{"formula": "α-cristobalite SiO2(101) with 4.9 single silanols per nm²", "case": "etch step (*CH2)2(*O)SiF + HCl(g) → (*CH2)(*O)SiClF + *CH3 (HCl breaking the Si-C back bond; CH2 in place of two of the site's O neighbours), 1.63 nm² cell", "xc": "transition-state theory on ωB97M-V//r2SCAN+rVV10", "remark": "r2SCAN+rVV10 missed its lab check on barriers", "log10 r (r in s⁻¹ per free site) from the gas phase at 1 Torr, 25 °C": -27.5, "log10 r (r in s⁻¹ per free site) from the gas phase at 1 Torr, 250 °C": -14.8, "log10 r (r in s⁻¹ per free site) from the gas phase at 1 Torr, 600 °C": -7.9, "log10(k/s⁻¹) from the adsorbed state at 25 °C": -24.8, "log10(k/s⁻¹) from the adsorbed state at 250 °C": -9.1, "log10(k/s⁻¹) from the adsorbed state at 600 °C": -0.7}
{"formula": "Ti(CH3)2* → Ti(CH3)* + CH3* on N/Ti-terminated TiN(100)", "xc": "rev-vdW-DF2", "remark": "this method puts whole depositions too far uphill", "ΔE of reaction with adsorbates at infinite separation [eV]": 1.41}
{"formula": "polar orthorhombic (Pca21) Hf0.25Zr0.75O2 with Ce on 6.25% of the cation sites", "case": "cell relaxed to zero stress, single Zr23Hf7Ce2O64 SQS, all units switched together through Pbcm, oxygen penetrating the cation planes", "xc": "PBEsol", "remark": "the same calculation in r2SCAN+rVV10 missed its lab check; real films switch at far lower fields", "forward intrinsic coercive field (maximum-slope estimate from the switching path) [MV/cm]": 14.8, "intrinsic Ec from the steepest slope of the path (backward) [MV/cm]": 14.7}
{"formula": "a-InGaZnO4 (cooling rate 3 K/ps)", "case": "H on metal at interstitial H (charge -1)", "xc": "HSE06 on r2SCAN geometries", "remark": "such values missed their lab check, which had only other elements; a learned potential made the glass; most sites include a lasting rearrangement of the glass; most sites probably have a lower form", "mean abs(C_Q) for ²H over 28 sites [MHz]": 0.055, "min. absolute ²H QCC (C_Q, 28 sites) [MHz]": 0.029, "²H C_Q magnitude (max. of 28 sites) [MHz]": 0.081, "variability (1 SD) in the magnitude of the ²H QCC (C_Q) across 28 sites [MHz]": 0.016, "size of the quadrupole coupling C_Q of ²H (mean over the 6 sites where it's bonded to 1 Ga and 1 Zn) [MHz]": 0.066, "size of the quadrupole coupling C_Q of ²H (mean over the 3 sites where it's bonded to 1 In and 1 Ga) [MHz]": 0.059}
{"formula": "gaseous SnHCl2", "case": "name: dichlorohydridotin", "xc": "ωB97X-D3(BJ)", "zero-point energy [eV]": 0.231}
{"formula": "chlorinated monoclinic HfO2(-111), with 9.2 Cl per nm²", "case": "ligand transfer Cl* + HCOOH → HCOO* + HCl, which hands HCOO to a top Hf atom (originally bonded to 4 O and 3 Cl), 1.31 nm² cell", "xc": "HSE06-D3(BJ)//r2SCAN+rVV10", "remark": "r2SCAN+rVV10 missed its lab check on barriers; a lower path may exist; includes the strain of a crowded layer", "E(TS) − E(adsorbed state) [eV]": 1.23, "transition-state energy relative to the separated reactants [eV]": 0.77}
{"formula": "the reaction CH3CHOH* → CH2CHOH* + H* on Cu(111)", "xc": "optB88-vdW//rev-vdW-DF2", "remark": "the same calculation in rev-vdW-DF2 missed its lab check", "transition-state energy relative to the adsorbed reactant [eV]": 0.85}
{"formula": "reactant-complex minimum on the gas-phase potential energy surface for the oxidative addition Ru(C6H6) + SiH2Cl2 → RuH(SiHCl2)(C6H6)", "case": "spin multiplicity 3", "xc": "ωB97X-V", "total Hirshfeld charge of the reactant 1 fragment [e]": 0.04, "spin density summed over the first reactant's atoms": 2.00}
{"formula": "carbon-doped oxide (SiCOH) with one CH3 per Si (amorphous Si22C22O33H66 model)", "case": "reaction Si-CH3 + H2 → Si-H + CH4 of one molecule with one Si-CH3 bond, at a typical Si–C linkage of 1.84 Å, target Si bonded to 3 O and 1 C, leaving C to 3 H and 1 Si, with Si–C–X angles of 111°, 111° and 111°", "xc": "r2SCAN on r2SCAN+rVV10 geometries", "remark": "barely checked against measurements; the glass is a bond-switching model; other bonds change too; probably about 0.2 eV too low, to judge by coupled cluster on molecules", "transition state energy ETS (referenced to the free gas and pristine glass) [eV]": 3.04, "reaction barrier measured from the molecule's most stable state beside the bond [eV]": 3.07}
{"formula": "amorphous In-Ga-Zn-O (In:Ga:Zn = 1:1:4)", "case": "Ga atom (bonded to 4 O at 1.82 to 1.89 Å), pristine, quenched model 2", "xc": "r²SCAN", "remark": "such values missed their lab check; a learned potential made the glass", "C_Q(⁷¹Ga) [MHz]": 11.7, "quadrupolar asymmetry": 0.39}
{"formula": "amorphous Si3N4", "case": "reaction Si-N + HF → Si-F + H-N of one molecule with one Si-N bond, at one 1.78 Å bond picked for a low transition state, with the attacked Si bonded to 4 N, and the leaving N to 3 Si at angles of 116° and 125° to the bond", "xc": "r2SCAN+rVV10", "remark": "a learned potential made the glass", "ΔZPE of the pre-reaction complex (vs. free molecule + bare glass) [eV]": 0.05}
{"formula": "unsupported 8-cation-layer ZrO2 (011) slab cleaved from the centrosymmetric orthorhombic Pbcn phase", "case": "indices for (a, b, c) = (5.0, 5.6, 5.2) Å, 2 H2O(ads) per 38 Å² on each side", "xc": "one-shot HSE06 on r2SCAN+rVV10 orbitals and geometries", "remark": "not checked against measurements; the Pbcn crystal isn't quite a minimum; it may have no barrier to the lower form; only metastable", "energy above the monoclinic bulk (space group P21/c), with H2O referenced to the free molecule at 0 K [meV per cation]": 217.6}
{"formula": "gaseous SrCp⁻", "case": "singlet, anion of: (cyclopentadienyl)strontium", "xc": "ωB97X-D3(BJ)", "zero-point energy [eV]": 2.255}
{"formula": "an isolated pair of neutral Ni and Ru atoms", "case": "lowest electronic state found", "xc": "scalar-relativistic r2SCAN", "E(HOMO) at a distance of 0.7 Å [eV]": -4.51, "E(HOMO) at a distance of 0.8 Å [eV]": -4.56, "E(HOMO) at a distance of 0.9 Å [eV]": -4.62, "E(HOMO) at a distance of 1 Å [eV]": -4.58, "E(HOMO) at a distance of 1.1 Å [eV]": -4.47, "E(HOMO) at a distance of 1.2 Å [eV]": -4.32}
{"formula": "H–K pair (neutral atoms, isolated)", "case": "lowest-lying state found, measured from the free-atom dissociation limit", "xc": "scalar-relativistic MP2", "remark": "not checked against measurements", "interaction potential at an internuclear distance of 0.05 Å [eV]": 3924.9, "interaction potential at an internuclear distance of 0.07 Å [eV]": 2515.8, "interaction potential at an internuclear distance of 0.1 Å [eV]": 1507.6, "interaction potential at an internuclear distance of 0.125 Å [eV]": 1068.1, "interaction potential at an internuclear distance of 0.15 Å [eV]": 796.4, "interaction potential at an internuclear distance of 0.2 Å [eV]": 493.7}
{"formula": "reaction Ru(PhEt)(chd)* + O* → Ru(cyclo[CH2CHCHCHCHCH])(PhEt)* + OH* on Ru(0001)", "case": "PhEt: ethylbenzene, chd: 1,3-cyclohexadiene", "xc": "optB88-vdW//rev-vdW-DF2", "remark": "this method puts whole depositions too far uphill", "ΔE of reaction with adsorbates at infinite separation [eV]": -1.26}
{"formula": "gas-phase silylation Cu(iPr-amd) + SiH4 → Cu(SiH3) + HiPr-amd", "case": "HiPr-amd: N,N'-diisopropylacetamidine, iPr-amd: N,N'-diisopropylacetamidinate", "xc": "transition-state theory with Eckart tunneling on ωB97M-V//ωB97X-D3(BJ)", "remark": "not checked against measurements; the pair may be trapped as a complex", "log10 of the reaction efficiency k/k_coll at 100 °C in the high-pressure limit": -4.8, "log10 of the reaction efficiency k/k_coll at 200 °C in the high-pressure limit": -4.7, "log10 of the reaction efficiency k/k_coll at 300 °C in the high-pressure limit": -4.7, "log10 of the reaction efficiency k/k_coll at 400 °C in the high-pressure limit": -4.6}
{"formula": "gaseous BHEt2", "case": "name: diethylborane", "xc": "binary-encounter-Bethe (BEB) theory on Hartree-Fock orbitals with an ωB97M-V threshold", "remark": "not checked against measurements", "total ionization cross section at an incident electron energy of 12 eV [Å²]": 0.193, "total ionization cross section at an incident electron energy of 15 eV [Å²]": 1.26, "total ionization cross section at an incident electron energy of 20 eV [Å²]": 4.32, "total ionization cross section at an incident electron energy of 30 eV [Å²]": 8.88, "total ionization cross section at an incident electron energy of 50 eV [Å²]": 12.6, "total ionization cross section at an incident electron energy of 70 eV [Å²]": 13.4}
{"formula": "fluorinated ZnO(10-10) in the wurtzite structure, 11.9×10¹⁴ F/cm²", "case": "ligand transfer F* + SiCl4 → Cl* + SiFCl3, which hands Cl to a top Zn atom (originally bonded to 4 F and 1 O; already with 1 Cl in place of as many F), A = 1.34 nm² per surface cell", "xc": "r2SCAN+rVV10", "remark": "the surface is metastable, as it has a lower form", "Bader charge on the reacting Zn atom in the transition state [e]": 1.37, "Bader charge on the reacting F atom in the transition state [e]": -0.84, "Bader charge on the reacting Si atom in the transition state [e]": 3.03, "Bader charge on the reacting Cl atom in the transition state [e]": -0.70}
{"formula": "Ga2O3 (amorphous)", "case": "Ga atom (neighbours O at 1.84, 1.87, 1.87 and 1.89 Å; nearest metal Ga at 3.09 Å; 4.93 Å from the defect) at an O vacancy holding one H (charge 0; as H on metal; the missing O was bonded to 3 Ga; nearest metals Ga at 1.9 Å, Ga at 2.0 Å, Ga at 3.0 Å, Ga at 3.0 Å and Ga at 3.0 Å)", "xc": "LAK on r2SCAN geometries", "remark": "a learned potential made the glass; this form is never the stable one in HSE06", "integrated s spin density within the atom's PAW sphere [electrons]": 0.008, "atomic p spin population (PAW sphere) [electrons]": 0.005, "l = 2 spin population in the atom's PAW augmentation sphere [electrons]": 0.001}
{"formula": "TiO2 (rutile)", "case": "-2% biaxially strained (111) layer, C2/m symmetry, axes in the ideal rutile setting, a ≤ b", "xc": "LDA", "remark": "the same calculation in r2SCAN+rVV10 missed its lab check; functionals disagree on whether it's polar; r2SCAN+rVV10 missed a lab check of how strain shifts anatase's soft mode; undoped rutile TiO2 comes out much too soft", "soft phonon frequency for polarization along a [cm⁻¹]": 72, "soft-mode frequency along the b axis [cm⁻¹]": 72, "soft TO mode frequency for E ∥ c [cm⁻¹]": 72, "ratio of the soft-mode dielectric strength to the ionic permittivity along a": 0.47, "soft-mode dielectric strength normalised to the sum over all polar phonons (E ∥ b)": 0.47, "ratio of the soft-mode dielectric strength to the ionic permittivity along c": 0.47}
{"formula": "silicon (Si)", "case": "tellurium on a lattice site, charge +1, spin 1/2, about Td symmetry, nucleus: Si with 4 Si at 2.35 to 2.36 Å, 3.87 Å from the atom with the most spin, mean of 12 alike", "xc": "HSE06", "remark": "probably depends on the cell's size; sensitive to the k-mesh", "local spin population from Voronoi analysis [electrons]": 0.008, "PAW-sphere p spin population of the atom [electrons]": 0.001}
{"formula": "[1-10] asymmetric tilt boundary Σ9(111)/(-1-15) of fcc Rh", "xc": "r²SCAN", "remark": "this method missed its lab check", "grain boundary energy per unit area [J m⁻²]": 1.243, "area-normalised excess volume [Å]": 0.23}
{"formula": "gas-phase conversion of SiF4 to SiF3I via protonolysis by HI with release of HF", "xc": "transition-state theory with Eckart tunneling on PW6B95-D3(BJ)//ωB97X-D3(BJ)", "remark": "the same calculation in ωB97M-V missed its lab check on rates", "decadic logarithm of the reaction rate constant in cm³ per molecule per second at 100 °C in the high-pressure limit": -36.8, "decadic logarithm of the reaction rate constant in cm³ per molecule per second at 200 °C in the high-pressure limit": -31.6, "decadic logarithm of the reaction rate constant in cm³ per molecule per second at 300 °C in the high-pressure limit": -28.2, "decadic logarithm of the reaction rate constant in cm³ per molecule per second at 400 °C in the high-pressure limit": -25.8}
{"formula": "amorphous In-Ga-Zn-O (In:Ga:Zn = 1:3:6)", "case": "Ga atom (bonded to 4 O at 1.85 to 1.88 Å), pristine, quenched model 3", "xc": "r2SCAN with semicore states", "remark": "such values missed their lab check; a learned potential made the glass", "C_Q(⁷¹Ga) [MHz]": 19.9}
{"formula": "dissociation of gaseous ZrCl3Br⁺ into ZrCl3 and Br⁺", "xc": "ωB97M-V//ωB97X-D3(BJ)", "remark": "not checked against measurements", "energy of dissociation at 0 K [eV]": 5.03}
{"formula": "[Al(H2O)6]³⁺(aq) + C4H4O6²⁻(aq) ⇌ [Al(C4H4O6)(H2O)4]⁺(aq) + 2 H2O", "case": "ligand, in any protonation state: L-tartrate", "xc": "DLPNO-CCSD(T)/CBS//B3LYP-D4 plus ωB97M-V/SMD solvation with no outer waters", "remark": "the same calculation in ωB97M-V/SMD missed its lab check; the method's mean absolute error on like measurements is 9.5 log units", "log10 of the association constant at 25 °C": 20.8}
{"formula": "gas-phase reaction Ru(PhEt)(C4H6) → Ru(PhEt) + butadiene", "case": "C4H6: butadiene, PhEt: ethylbenzene", "xc": "ωB97M(2)//PBE0-D3(BJ)", "remark": "not checked against measurements; far from the other functionals", "bond dissociation enthalpy at 298 K [kJ mol⁻¹]": 399.3}
{"formula": "surface reaction TiF* → Ti* + F* on the Si/Ti-terminated Ti5Si3(0001) surface", "xc": "r2SCAN+rVV10//rev-vdW-DF2", "remark": "the same calculation in rev-vdW-DF2 missed its lab check; run without spin, with rev-vdW-DF2's change with spin added", "transition-state energy relative to the adsorbed reactant [eV]": 0.80}
{"formula": "hydroxylated α-Al2O3(0001) (15.3 bridging OH/nm²)", "case": "band of the C-C stretch of CH3 bonded to C (one mode per cell) at the reacting site after the step O-H* + Hf(MeCp)2Me(OMe) → O-Hf(MeCp)2(OMe)* + CH4, A_cell = 1.4 nm²", "xc": "r2SCAN+rVV10", "remark": "the product may have lower forms", "⟨d⟩ of the stretching bonds [Å]": 1.497, "longitudinal Cartesian force constant between the bonded atoms [eV/Å²]": 21.7, "contrib. of named motion to band [%]": 21}
{"formula": "ZrO2:(Lu,Ta) in the polar Pca2₁ phase, on 3.12% and 3.12% of cation sites respectively", "case": "cell and ions relaxed to zero stress, single Zr30LuTaO64 SQS cell", "xc": "PBEsol", "remark": "not checked against measurements", "isotropic aggregate bulk modulus, (KV + KR)/2 [GPa]": 206, "Hill shear modulus, GH [GPa]": 103}
{"formula": "N adatom on clean Mo(110)", "case": "coverage of 0.89 nm⁻²", "xc": "r2SCAN+rVV10", "shortest N(adsorbate)-Mo(surface) bond length [Å]": 1.95}